{"formula": "A15 V3Ir", "case": "r2SCAN-relaxed structure", "xc": "HSE06 + Boltzmann transport with a constant relaxation time", "remark": "the same calculation in r2SCAN missed its lab check on Hall coefficients for a constant mean free path; the mean Hall coefficient's sign depends on the scattering that is assumed", "ordinary R_H at 295 K (low-field limit, negative if electron-like) [×10⁻¹⁰ m³/C]": 0.007}